DFT results

* quartz (silicon(IV) oxide) (space group P3221, no. 154), Al on the Si site paired with interstitial F (Al_Si–F_i), charge -1, spin 1/2, about C1 symmetry, nucleus: F with 1 Si at 1.75 Å and 1 O at 1.99 Å, part of the defect, 1.99 Å from the atom with the most spin: HSE06 hybrid DFT (remark: in a test radical the isotropic part was over 25% off the all-electron value) isotropic ¹⁹F hyperfine coupling a 305 MHz, axial ¹⁹F hyperfine coupling b (A∥ = a + 2b) 490 MHz